Computed values

Formula & Space group & Theory & Average volume per atom [Å³ per atom] \\
\hline
HfTl2Ga & Fmmm & PET-MAD-S 1.6 (machine-learned potential) & 22 \\